First-principles data

| Compound | expt. | Method | Polycrystalline shear modulus G [GPa] | Tensile modulus (isotropic) [GPa] | Polycrystalline Poisson's ratio ν | Elastic modulus C11 [GPa] | Elastic modulus C12 [GPa] | Elastic modulus C13 [GPa] |
|---|---|---|---|---|---|---|---|---|
| titanium aluminum carbide 312 MAX phase | shear modulus 124 GPa, Young's modulus 297 GPa, Poisson's ratio 0.2 | PBE0 | 151 | 353 | 0.172 | 413 | 80.9 | 73.9 |